Calculated properties

- AlB7N4P4 (Cm): OFR2 electronic DOS in a window of about ±0.4 eV centered on the Fermi energy 0.072 states/eV per atom
- HfZrCS (P63mc, No. 186), neutral zirconium self-interstitial (Zr_i), 32-atom supercell: DFT-PBEsol electronic DOS in a window of about ±0.4 eV centered on the Fermi energy 0.321 states/eV per atom
- (010) YWB4 surface (Pbam, No. 55), slab thickness = 17.4 Å: DFT-PBEsol work function Φ 4.35 eV
- LaAt3 (Cmcm, No. 63), sheet, 1-layer slab: r2SCAN+D4 harmonic average of the effective mass of holes over crystal directions 0.421 m_e
- (110) BaAu2 surface (I41/amd, No. 141), slab thickness = 6.3 Å: vdW-DF electronic DOS in a window of about ±0.2 eV centered on the Fermi energy 0.169 states/eV per atom
- NbIr (Pnma, No. 62): DFT-PBEsol formation energy from the elements -0.51 eV/atom
- (11-20) MgSn4Te5 surface (R-3m, No. 166), slab thickness = 4.4 Å: vdW-DF-cx CBM depth below vacuum 3.65 eV
- ScTaRuFe (F-43m), (110) surface, 4.4 Å film: DFT-PBEsol γ_surf 2.26 J/m2